formula; space group; case; theory; remark; result
tetragonal molybdenum disilicide; -; platinum substituting for molybdenum (Pt_Mo); RPBE; not checked against measurements; "relaxation volume 3.0 Å³; slope of the formation energy with tensile biaxial strain in the (001) plane -102 meV/%; slope of the formation energy with tensile strain under uniaxial stress along [100] -38 meV/%"
SiH2N(CH3)2/TiSi(210) (Si termination, lattice parameters b < c < a); -; -; r2SCAN+rVV10//rev-vdW-DF2; the same calculation in rev-vdW-DF2 missed its lab check; formation energy (against CH4(g), NH3(g), SiH4(g) and H2(g)) 0.15 eV
amorphous Ga-Zn-O with Ga:Zn = 2:1; -; "O atom (bonded to 3 Ga; 3.86 Å from the defect) at interstitial H (charge -1; as a hydroxyl; nearest metals Ga at 2.5 Å, Ga at 2.5 Å, Zn at 2.6 Å, Zn at 2.7 Å and Ga at 3.1 Å)"; HSE06 on r2SCAN geometries; "such values missed their lab check; a learned potential made the glass; metals trap two of the electrons, and in HSE06 such forms are almost never as stable as charge +1; includes a lasting rearrangement of the glass"; quadrupole coupling C_Q of ¹⁷O 5.63 MHz
fcc aluminum(111) electrodes sandwiching roughly 10 Å of melt-quenched TaN; -; mean of 3 small samples, listed from the bottom up, close-packed rows parallel, the two leads twinned; r2SCAN + Landauer transport; "this method missed its lab check on sharp joins of pure metals; a learned potential made the glass; the film is partly ordered"; specific resistance 3.80 fΩ m²
CH3CHCHC* → CH2CHCHC* + H* on C49 TiSi2(021) (Si-terminated, a < c < b setting); -; -; harmonic transition-state theory on rev-vdW-DF2; this method missed its lab check on barriers; "log10 of the forward rate constant in s⁻¹ (200 °C) -0.8; log10 of the forward rate constant in s⁻¹ (300 °C) 1.7; log10 of the forward rate constant in s⁻¹ (400 °C) 3.4; log10 of the backward rate constant in s⁻¹ (300 °C, per site at unit coverages) 1.8"
Mo_B defect in a freestanding h-BN monolayer; -; -; dielectric-dependent range-separated hybrid r2SCAN; "the electrons may not be bound; the conduction band edge is a weakly bound state; such values missed their lab check"; transition level below conduction band (0/-1) 1.39 eV
lone magnesium atom on a free-standing one-layer 1T-TiS2 membrane with one missing S atom in the top face; -; -; rev-vdW-DF2 on r2SCAN+rVV10 geometries; the same calculation in r2SCAN+rVV10 missed its lab check; "energy relative to the free atom (at the transition state for passing through) -0.05 eV; energy relative to an adatom on the pristine sheet (at the transition state for passing through) 2.38 eV"
NbAu2; P6/mmm; -; GGA-PBEsol; "not checked against measurements; the phonons aren't converged; the lattice has imaginary phonons at 295 K in one or more functionals"; "electron-phonon coupling constant λ 0.242; transport electron-phonon coupling constant λ_tr (along a) 0.209; transport electron-phonon coupling constant λ_tr (along c) 0.481; logarithmic average phonon energy ω_log 15.6 meV"